[GGA-PBEsol] Nb (space group Im-3m, no. 229), substitutional Mo on the Nb site at the 1/2⟨111⟩ edge dislocation, Burgers vector 1/2⟨111⟩, line along ⟨112⟩, glide plane (110), one defect per 8.0 Å of line: shortest interatomic distance to Mo in the bulk crystal = 2.79 Å, Löwdin partial charge of Mo in bulk material = 0.09 e